Calculated properties

SnSi2Ge3 (010) surface [Imm2], 6.1 Å film with H-terminated surfaces
functional: LAK
remark: doubtful: it includes the strain energy of another functional's geometry
surface energy referenced to the bulk and molecular H2: 0.146 J m-2

ordered Ge0.75Si0.25 (10-10) surface [P6_3mc], 13.7 Å film with H-terminated surfaces
functional: LDA
remark: doubtful: it includes the strain energy of another functional's geometry
surface energy referenced to the bulk and molecular H2: 0.158 J m-2